First-principles data

1. NiZr<sub>2</sub>S<sub>4</sub> [Cm]: r2SCAN bulk modulus B 78 GPa